Relaxed structures from a DFT study of an O vacancy near the interface of amorphous Al2O3 on ZnO(11-20)

They can include metastable forms and reference structures, such as a clean host or a free molecule. Learned potentials proposed many of the starting structures, and made any amorphous part.

A periodic cell (Al100O277Zn128), relaxed in HSE06:
505
Lattice="11.2082 10.4233 0 -11.2082 10.4233 0 0 0 24.4161" pbc="T T T"
Zn -3.662 13.116 0.242
Zn 7.597 13.122 0.336
O -7.256 7.156 0.503
O 3.926 7.181 0.495
O -1.6 1.705 0.607
Zn 3.832 5.156 0.626
O -3.652 10.043 0.573
Zn -1.66 10.207 0.573
O -1.546 12.167 0.569
Zn 3.846 15.576 0.611
O -3.657 4.614 0.716
O 1.861 4.638 0.747
O -3.645 15.005 0.7
O 1.871 15.054 0.727
Zn 1.863 2.623 0.779
O -1.75 7.291 0.82
Zn -3.594 7.925 0.804
Zn 1.941 7.919 0.798
O -9.168 9.822 0.821
O 2.046 9.811 0.802
Zn 9.379 10.17 0.769
O -7.416 12.524 0.837
O 3.79 12.488 0.81
Zn 1.86 13.048 0.763
Zn 2.002 18.351 0.778
Zn -1.897 5.254 0.923
Zn -7.431 10.512 0.922
Zn 3.793 10.482 0.935
Zn -1.908 15.695 0.93
O -1.705 17.683 0.863
Zn 7.771 8.254 1.046
Zn 6.996 10.423 2.171
O 6.768 12.418 2.157
O -4.48 12.499 2.201
Zn -0.854 12.951 2.245
Zn -4.545 15.642 2.238
Zn -0.852 2.498 2.271
O 4.74 4.661 2.282
Zn -4.569 5.203 2.271
O 6.707 7.197 2.337
Zn -6.379 7.813 2.255
Zn 4.878 7.839 2.262
O -6.318 9.8 2.336
O -0.804 9.776 2.318
O 4.971 9.82 2.297
Zn 1.058 10.41 2.34
Zn -4.466 10.55 2.296
O 4.742 15.029 2.271
O 1.056 1.989 2.391
O -0.805 4.512 2.357
O -4.524 7.202 2.352
O 1.109 7.177 2.44
Zn -0.747 7.818 2.422
O 10.479 9.777 2.423
Zn -10.116 10.415 2.37
O 1.052 12.396 2.369
Zn 4.929 13.05 2.366
Zn -6.314 13.116 2.392
O -0.796 14.943 2.361
O 1.157 17.596 2.43
Zn -0.699 18.247 2.446
Zn 1.028 5.216 2.478
Zn 1.039 15.646 2.459
O -1.718 1.959 3.946
O -3.622 4.562 3.917
O -7.278 7.192 3.904
O 3.929 7.223 3.892
O -3.575 9.789 3.892
Zn -1.707 10.408 3.949
Zn 3.971 10.398 3.927
O -7.284 12.4 3.948
O -1.716 12.384 3.922
O 3.931 12.387 3.926
Zn -3.579 13.048 3.856
Zn 7.617 12.998 3.85
O -3.613 15.018 3.917
Zn 3.885 15.634 3.938
Zn 2.044 2.579 3.992
O 2.037 4.564 4.005
Zn -1.75 5.149 3.994
Zn 3.89 5.242 3.954
O -1.716 7.14 3.992
Zn -3.581 7.804 3.967
Zn 2.061 7.843 4.02
Zn 7.636 7.816 3.977
O -9.136 9.806 4.009
O 2.069 9.815 3.962
O 7.64 9.791 4.002
Zn -7.271 10.413 3.968
Zn 9.502 10.389 3.999
Zn 2.048 12.987 3.968
O 2.032 14.969 3.994
Zn -1.737 15.593 3.992
O -1.701 17.571 4.009
Zn 2.066 18.258 4.028
Zn -4.509 5.175 5.548
Zn -4.473 10.401 5.542
O -4.478 12.383 5.515
O 6.715 12.394 5.525
Zn -0.762 12.984 5.543
Zn -4.503 15.613 5.549
O 1.112 1.956 5.609
Zn -0.766 2.56 5.56
O -0.767 4.545 5.589
O 4.827 4.574 5.558
Zn 1.098 5.179 5.629
O -4.492 7.159 5.591
O 1.118 7.163 5.617
O 6.711 7.165 5.601
Zn -6.356 7.787 5.553
Zn -0.761 7.775 5.593
Zn 4.852 7.797 5.556
O -6.338 9.766 5.568
O -0.759 9.759 5.564
O 4.843 9.772 5.567
O 10.458 9.76 5.623
Zn -10.1 10.396 5.611
Zn 1.114 10.392 5.581
Zn 6.713 10.409 5.584
O 1.113 12.372 5.591
Zn -6.345 13.015 5.569
Zn 4.847 13.008 5.559
O -0.766 14.963 5.59
O 4.821 14.992 5.553
Zn 1.099 15.597 5.617
O 1.121 17.578 5.625
Zn -0.757 18.204 5.611
Zn -3.535 12.973 7.142
Zn 7.666 12.976 7.147
O -1.673 1.925 7.2
Zn 2.06 2.561 7.226
O -3.557 4.536 7.151
O 2.045 4.543 7.233
Zn -1.685 5.147 7.228
Zn 3.91 5.174 7.196
O -1.681 7.132 7.214
O -7.282 7.152 7.183
O 3.922 7.154 7.182
Zn -3.549 7.765 7.209
Zn 2.051 7.774 7.242
Zn 7.657 7.773 7.216
O -3.541 9.744 7.152
O 7.656 9.748 7.193
O -9.151 9.753 7.219
O 2.039 9.753 7.201
Zn -7.284 10.382 7.177
Zn -1.671 10.359 7.217
Zn 3.907 10.384 7.177
Zn 9.523 10.364 7.249
O -1.666 12.341 7.184
O -7.274 12.366 7.18
O 3.923 12.367 7.176
Zn 2.05 12.984 7.216
O -3.558 14.953 7.152
O 2.04 14.963 7.227
Zn -1.686 15.57 7.226
Zn 3.904 15.595 7.188
O -1.685 17.552 7.227
Zn 2.053 18.197 7.245
Zn -0.726 2.516 8.817
O -0.745 4.498 8.839
O 4.848 4.536 8.814
Zn -4.49 5.153 8.76
Zn -0.732 7.744 8.821
Zn -6.34 7.767 8.801
Zn 4.866 7.767 8.801
O -6.336 9.742 8.779
O -0.748 9.722 8.848
O 4.857 9.743 8.778
Zn -4.46 10.347 8.79
Zn -10.093 10.369 8.836
Zn 1.111 10.371 8.826
Zn 6.734 10.352 8.816
O -4.445 12.331 8.781
O 6.754 12.336 8.785
Zn -0.73 12.937 8.809
Zn -6.309 12.977 8.785
Zn 4.89 12.978 8.779
O -0.75 14.918 8.84
O 4.846 14.961 8.806
Zn -4.487 15.574 8.762
Zn -0.732 18.168 8.827
O 1.157 1.931 8.867
Zn 1.12 5.13 8.872
O -4.47 7.132 8.854
O 1.138 7.117 8.874
O 6.733 7.129 8.861
O 1.154 12.354 8.863
Zn 1.115 15.553 8.866
O 1.139 17.539 8.877
O -0.743 20.146 8.87
O -3.54 4.49 10.328
O -3.544 14.909 10.335
O -1.619 1.83 10.446
Zn 3.919 5.137 10.441
O -7.245 7.118 10.43
O -1.646 7.069 10.427
O 3.959 7.118 10.429
O -9.154 9.71 10.416
O -3.51 9.68 10.368
O 2.046 9.713 10.408
O 7.696 9.677 10.383
Zn -7.3 10.371 10.374
Zn 3.901 10.373 10.375
O -1.619 12.254 10.444
O -7.214 12.357 10.406
O 3.989 12.359 10.403
Zn -3.48 12.929 10.378
Zn 7.729 12.932 10.376
Zn 3.917 15.559 10.431
O -1.647 17.489 10.431
Zn 2.122 2.538 10.485
O 2.047 4.531 10.498
Zn -1.665 5.074 10.492
Zn -3.511 7.714 10.467
Zn 2.091 7.747 10.469
Zn 7.696 7.71 10.471
Zn -1.633 10.257 10.547
Zn 2.118 12.962 10.483
O 2.045 14.955 10.492
Zn -1.668 15.496 10.492
Zn 2.094 18.168 10.472
Zn 9.572 10.256 10.562
O -6.282 9.731 11.935
O 4.922 9.732 11.934
Zn -0.579 2.368 12.021
Zn -4.402 5.086 12.004
O -4.414 12.26 12.048
O 6.799 12.257 12.043
Zn -0.579 12.796 12.017
Zn -4.407 15.503 12.012
O 1.305 1.783 12.141
O -0.683 4.346 12.08
Zn -0.748 7.614 12.088
Zn -6.332 7.739 12.069
Zn 4.872 7.738 12.07
Zn -4.394 10.229 12.065
Zn 1.199 10.242 12.148
Zn 6.811 10.225 12.074
O 1.304 12.217 12.145
Zn -6.323 12.919 12.082
Zn 4.891 12.914 12.075
O -0.684 14.773 12.083
O -6.314 14.941 12.098
O 4.901 14.94 12.085
Zn -0.745 18.031 12.091
Zn 1.156 5.09 12.226
O -4.473 7.07 12.242
O 6.729 7.065 12.245
O 1.216 7.154 12.239
O -0.687 9.599 12.209
Zn -10.009 10.23 12.154
Zn 1.156 15.516 12.221
O 1.223 17.579 12.245
O -0.688 20.014 12.221
O -3.194 4.128 13.122
O -3.196 14.55 13.135
O -1.988 6.507 13.213
O -3.136 9.264 13.187
O 8.065 9.256 13.2
O -8.543 9.407 13.227
O 2.658 9.407 13.218
O -1.99 16.93 13.207
O 2.465 4.164 13.394
O 3.745 6.78 13.405
O 9.306 11.95 13.419
O -7.484 12.025 13.385
O -1.907 11.959 13.426
O 3.725 12.029 13.379
Al -3.45 12.871 13.435
Al 7.768 12.872 13.427
O 2.468 14.601 13.386
O 3.753 17.205 13.41
Al -7.055 10.319 13.512
Al 4.144 10.321 13.509
Al -1.549 4.819 13.643
Al 3.995 5.026 13.607
Al -3.35 7.566 13.584
Al 7.853 7.556 13.587
Al 2.282 7.755 13.584
Al -1.548 15.247 13.646
Al 4.004 15.45 13.585
Al 2.288 18.179 13.593
Al 2.17 2.393 13.735
Al 2.177 12.831 13.748
Al -1.619 9.949 13.9
Al 9.586 9.937 13.911
O 0.205 5.541 14.346
O 0.569 2.863 14.36
O 0.569 13.307 14.359
O 0.205 15.974 14.356
O -5.682 9.988 14.475
O 5.516 9.982 14.475
O -0.119 0.258 14.623
O -0.121 10.699 14.61
O -1.269 8.347 14.825
O -4.411 12.424 14.831
Al -0.817 12.386 14.845
O 6.781 12.434 14.807
O 4.907 14.647 14.849
O -1.275 18.758 14.841
Al -0.819 1.942 14.85
O -6.292 14.638 14.855
O -1.702 3.692 15.065
O 1.35 8.115 15.092
O -1.691 14.14 15.08
O 1.356 18.544 15.099
Al -0.079 7.064 15.15
Al -0.066 17.494 15.165
Al 1.272 4.338 15.296
O 7.517 7.319 15.338
O -3.696 7.359 15.336
Al 1.273 14.777 15.301
Al -4.427 10.694 15.393
Al 6.783 10.704 15.369
O -2.666 10.372 15.53
O 8.545 10.391 15.517
O 2.743 5.543 15.68
Al -10.233 9.856 15.727
Al 0.971 9.857 15.704
O 2.409 10.789 15.726
O 2.727 15.981 15.706
O 2.494 2.997 15.808
O -8.804 10.794 15.759
O 2.51 13.418 15.767
Al 6.145 13.662 15.932
Al -5.061 13.639 15.956
O -4.36 4.882 16.238
Al 3.781 4.144 16.254
O -6.246 7.721 16.334
O 4.96 7.683 16.317
Al -2.239 7.848 16.268
Al 3.771 14.587 16.253
O -4.364 15.278 16.267
Al -2.238 18.232 16.276
Al 6.308 6.527 16.43
Al -4.908 6.553 16.42
O -1.082 1.824 16.612
O -0.944 6.665 16.628
O -1.082 12.266 16.605
O -0.914 17.088 16.652
Al -1.264 3.577 16.77
O 0.324 4.378 16.845
Al 3.151 11.948 16.838
Al -1.242 14.022 16.782
Al -8.063 11.944 16.875
O -6.562 13.096 16.913
O 4.644 13.122 16.923
O 0.355 14.806 16.879
Al 3.402 6.727 16.961
O 6.316 10.529 17.045
Al 3.429 17.175 16.98
O -4.88 10.505 17.078
Al -1.765 10.647 17.08
Al 9.442 10.612 17.086
O -0.15 9.741 17.191
O -0.137 20.155 17.22
O 7.275 13.201 17.324
O -3.951 13.181 17.368
O 4.5 5.365 17.488
Al 4.979 9.117 17.548
O 4.526 15.804 17.468
Al -6.2 9.142 17.624
O 1.678 6.769 17.7
O -2.487 8.794 17.718
O 8.684 8.791 17.681
O 1.715 17.254 17.729
O 3.922 10.502 17.836
Al -3.803 4.598 17.898
O -7.279 10.512 17.869
Al -3.798 14.996 17.925
Al 0.129 5.882 17.965
O -4.027 6.591 17.998
Al 0.173 16.348 17.994
O -4.024 16.991 18.015
O -2.037 4.429 18.142
O -2.024 14.867 18.146
Al -4.202 11.696 18.238
Al 7.024 11.712 18.183
O 3.777 7.92 18.348
O -7.353 7.914 18.401
O 2.111 12.032 18.398
O -9.054 12.064 18.474
O -2.544 11.182 18.612
O 8.659 11.163 18.613
Al -0.208 9.014 18.833
Al -3.644 8.087 18.874
Al 7.559 8.088 18.861
O 2.763 14.578 18.864
Al -0.123 19.465 18.877
O 2.797 4.171 19
O 6.074 9.054 19.038
Al 4.483 14.92 19.023
Al 4.507 4.57 19.087
O -0.566 7.283 19.122
Al 2.27 7.637 19.107
O -5.081 9.109 19.141
Al 2.74 10.539 19.115
Al 1.314 13.481 19.102
Al 2.34 18.105 19.141
Al 1.315 3.071 19.181
Al -8.386 10.587 19.206
O 6.243 14.612 19.213
O -0.532 17.742 19.153
O 1.544 9.23 19.257
O -9.591 9.273 19.305
O -4.963 14.607 19.251
O -0.344 2.367 19.427
O 0.341 4.723 19.372
O -0.352 12.825 19.374
O 0.394 15.182 19.407
Al -1.268 3.921 19.734
Al -1.242 14.393 19.738
O 6.22 11.915 19.829
O -4.921 11.911 19.935
Al -1.546 11.706 20.076
Al 9.665 11.665 20.104
O -0.871 9.95 20.188
O 10.361 9.943 20.213
Al 5.591 10.268 20.24
O -2.601 2.751 20.299
O -2.572 13.229 20.298
Al -5.493 10.265 20.443
O 2.118 6.64 20.47
O -3.091 7.703 20.494
O 8.139 7.79 20.499
Al -4.238 13.583 20.532
Al 6.938 13.551 20.473
O 2.164 17.093 20.482
Al -1.457 6.918 20.631
O 3.816 10.299 20.573
Al 2.378 4.826 20.733
O -7.296 10.319 20.661
Al 2.296 15.252 20.654
Al -1.427 17.425 20.686
O 4.243 4.913 20.837
O 4.168 15.169 20.766
O 1.76 3.078 20.949
O -1.77 5.194 20.9
O 1.767 13.475 20.873
O -1.713 15.681 20.895
O 6.478 9.673 21.613
O -4.359 4.337 21.793
O -0.237 7.579 21.759
O -4.574 9.642 21.821
O -4.306 14.852 21.808
O -0.173 18.154 21.783
Al -0.377 9.959 21.938
O -1.104 1.147 21.985
O -9.836 10.578 22.041
O 1.343 10.593 21.995
O -1.103 11.612 21.955
Al -0.349 20.323 21.995
O -5.76 6.823 22.142
Al 1.512 7.087 22.107
Al -4.126 7.765 22.103
Al 5.269 15.49 22.082
Al 1.598 17.552 22.134
Al 1.628 1.95 22.236
Al 5.347 5.143 22.182
Al 7.208 7.903 22.157
Al 1.646 12.388 22.187
Al -8.072 10.116 22.339
Al 3.079 10.107 22.254
O 1.84 5.305 22.399
O 5.558 6.923 22.422
O 1.806 15.726 22.35
Al -2.583 4.907 22.498
O -8.266 8.279 22.527
O 2.836 8.27 22.458
Al -2.505 15.383 22.501
O -7.914 11.998 22.73
O 3.308 11.957 22.686
O -2.651 17.235 22.732
O -2.759 6.756 22.774
O -2.427 3.282 23.134
O -2.409 13.734 23.081
Al 6.202 10.229 23.268
Al -1.11 2.217 23.391
Al -6.632 7.919 23.397
Al 4.359 7.897 23.35
O -1.064 9.22 23.408
Al -1.085 12.698 23.36
O 0.65 2.695 23.538
Al -1.023 7.356 23.53
O 4.485 9.714 23.477
O 0.685 13.121 23.496
O -6.565 14.597 23.506
O 4.611 14.572 23.475
O -1.067 19.691 23.522
O -0.909 5.317 23.587
O -6.686 9.808 23.564
Al -4.846 10.155 23.585
O -5.081 11.992 23.614
O 6.11 11.956 23.599
Al 4.54 12.81 23.645
O -0.889 15.737 23.596
Al -0.994 17.841 23.59
Al -6.647 12.817 23.665
Al 0.836 5.137 23.796
O -4.823 8.242 23.785
O 6.931 8.713 23.768
Al 0.853 15.581 23.78
O 0.844 7.018 23.908
O 0.876 17.449 23.906
